Simulation summary

compound; space group; case; functional; result
BaAlGe; P-6m2; -; r²SCAN; "C13 21.31 GPa; C33 75.78 GPa; C44 36.01 GPa; ν_VRH 0.188; vL (polycrystal) 4.613 km s⁻¹; aggregate shear-wave velocity VS 2.860 km s⁻¹"
Ge3Si3N8; Pm; +3% equibiaxial strain in (100), other strain components zero; HSE06@PBE; theoretical direct band gap 3.858 eV